{"formula": "amorphous InGaZnO4 of low density (5.53 g/cm³)", "case": "O atom (bonded to 1 In and 2 Ga at 1.84 to 2.26 Å), defect-free, quenched sample 1", "xc": "r2SCAN", "remark": "such values missed their lab check; a learned potential made the glass", "¹⁷O quadrupole coupling constant (C_Q) [MHz]": 4.97, "asymmetry ηQ of the quadrupole coupling tensor": 0.79}